First-principles data

- C$_{6}$H$_{11}$Cd$_{2}$Cl$_{5}$N$_{2}$O$_{3}$ (P$\bar{1}$): r2SCAN+rVV10 shifted to the HSE06 gap onset of direct absorption at 1 per μm 5.70 eV, calculated onset above band gap 0.13 eV, onset of direct absorption at 10 per μm 5.81 eV, direct absorption at 589 nm 0.00 per μm, efficiency of an ideal solar cell 0.5 μm thick by direct absorption 0.0 %
- MgGa$_{2}$S$_{4}$ (I$\bar{4}$): r2SCAN shifted to the HSE06 gap onset of direct absorption at 1 per μm 3.97 eV, calculated onset above band gap 0.06 eV, onset of direct absorption at 10 per μm 4.59 eV, direct absorption at 589 nm 0.00 per μm, efficiency of an ideal solar cell 0.5 μm thick by direct absorption 0.0 %